Within r²SCAN, Ga2AuRh4Fe (space group P4/mmm) is found to have a D(E) averaged from about 0.2 eV below to about 0.2 eV above EF of 0.571 states/eV per atom, a DOS spin polarization near EF of -23.77 %, a maximum local spin moment of 3.381 μ_B and a local orbital moment on the most magnetic species of 0.056 μ_B. Within optB88-vdW, Mo5Ta3 (space group P4/mmm) is found to have a D(E) averaged from about 0.2 eV below to about 0.2 eV above EF of 0.483 states/eV per atom. IrCr5 (space group P4/mmm) (+3% biaxial strain parallel to (001)) was studied in OFR2 (remark: doubtful), where its D(E) averaged from about 0.2 eV below to about 0.2 eV above EF equals 0.703 states/eV per atom, its DOS spin polarization near EF equals 55.47 % and its maximum local spin moment equals 1.701 μ_B. Within r²SCAN, Al5Ru3Ti (space group Imm2) is found to have a D(E) averaged from about 0.2 eV below to about 0.2 eV above EF of 0.401 states/eV per atom. AuCoBa4 (space group C2/m) (using the Ba4PtAu cell parameters) was studied in PBEsol (remark: doubtful: the average over energy may be far from the value at the Fermi level itself, and can even change the other way), where its D(E) averaged from about 0.2 eV below to about 0.2 eV above EF equals 0.728 states/eV per atom. Within PBEsol, Y6PdIn2 (space group P-62m) is found to have a D(E) averaged from about 0.2 eV below to about 0.2 eV above EF of 1.475 states/eV per atom. Al2Pd2FeMnTi2 (space group P-4m2) was studied in mBEEF, where its D(E) averaged from about 0.2 eV below to about 0.2 eV above EF equals 0.233 states/eV per atom, its DOS spin polarization near EF equals 63.24 % and its maximum local spin moment equals 1.470 μ_B. Within r²SCAN, PbTi5 (space group Cmmm) (-0.5% biaxial strain parallel to (001)) is found to have a D(E) averaged from about 0.2 eV below to about 0.2 eV above EF of 1.141 states/eV per atom, an energy relative to the unstrained structure of 0.579 meV per atom and a mean in-plane normal stress in the tension-positive convention of -0.599 GPa. CdAg6Ge (space group P4/mmm) was studied in r2SCAN+SOC, where its D(E) averaged from about 0.2 eV below to about 0.2 eV above EF equals 0.281 states/eV per atom. MoHfZrN3 (space group I4mm) was studied in r²SCAN, where its D(E) averaged from about 0.2 eV below to about 0.2 eV above EF equals 0.451 states/eV per atom. Within HSEsol, UIr2Ge2 (space group I4/mmm) (+1% biaxial strain in the (001) plane) (remark: not the ground state) is found to have a D(E) averaged from about 0.2 eV below to about 0.2 eV above EF of 0.294 states/eV per atom, a DOS spin polarization near EF of -2.15 % and a maximum local spin moment of 2.093 μ_B. PdPtNi4Mn2 (space group Pmmm) (+1.5% biaxial strain parallel to (001)) was studied in PBEsol, where its D(E) averaged from about 0.2 eV below to about 0.2 eV above EF equals 1.001 states/eV per atom, its DOS spin polarization near EF equals 10.07 %, its maximum local spin moment equals 3.369 μ_B, its energy relative to the unstrained structure equals 3.993 meV per atom and its mean in-plane normal stress in the tension-positive convention equals 3.614 GPa. Within WC, NaCl-type MoN is found to have a D(E) averaged from about 0.2 eV below to about 0.2 eV above EF of 0.865 states/eV per atom and an avg. Fermi velocity vF of 5.902 10⁵ m/s. Within LDA (VWN), InZn2Sb2 (space group I4/mmm) (+2.4% biaxial strain parallel to (110)) is found to have a D(E) averaged from about 0.2 eV below to about 0.2 eV above EF of 0.325 states/eV per atom. Within rev-vdW-DF2, Au3Sr4Sb (space group I4/mmm) (-1% biaxial strain parallel to (001)) is found to have a D(E) averaged from about 0.2 eV below to about 0.2 eV above EF of 0.555 states/eV per atom. CuAu3Sc4 (space group P4/mmm) (+1.5% biaxial strain parallel to (001)) was studied in r²SCAN, where its D(E) averaged from about 0.2 eV below to about 0.2 eV above EF equals 0.658 states/eV per atom and its mean in-plane normal stress in the tension-positive convention equals 2.287 GPa.